CePt2AlSi (P4/nmm) by DFT (r2SCAN) -> bandgap calculated with spin–orbit coupling (SOC) 0.00 eV
monoclinic HfScY₂N₄ (P2/m) by DFT (r2SCAN) -> bandgap calculated with spin–orbit coupling (SOC) 0.00 eV
orthorhombic AlAu₂Hf₂ (Cmmm) by DFT (r2SCAN) -> bandgap calculated with spin–orbit coupling (SOC) 0.00 eV
orthorhombic AlAu₂Ag₂ (Cmc2₁) by DFT (r2SCAN) -> bandgap calculated with spin–orbit coupling (SOC) 0.00 eV
PdInIrO6 (P-31c) by DFT (r2SCAN) -> bandgap calculated with spin–orbit coupling (SOC) 0.00 eV
tetragonal AlTa₅Si₂ (I4/mcm) by DFT (r2SCAN) -> bandgap calculated with spin–orbit coupling (SOC) 0.00 eV
rhombohedral Mo₂NbTe₄Se₂ (R3m) by r2SCAN+rVV10 -> bandgap calculated with spin–orbit coupling (SOC) 0.00 eV
hexagonal GaCuU (P6₃/mmc) by DFT (r2SCAN) -> bandgap calculated with spin–orbit coupling (SOC) 0.00 eV